Calculated properties

According to PBE, PdZnPb2O6 [R3] has a directional harmonic mean hole mass ⟨1/m_h*⟩⁻¹ of 1.457 m₀.

According to PET-MAD-S 1.6 (machine-learned potential), ordered Mg0.5Zn0.5Cl2 [I41/amd] has a minimum optical phonon frequency ω_min at the Γ point (imaginary modes negative) of -199.7 cm⁻¹.